Calculated properties

A 2D slab of WS3 (space group P4/ncc, tetragonal) (1 layer thick) was studied in hybrid DFT (HSE06), where its computed band gap equals 1.68 eV.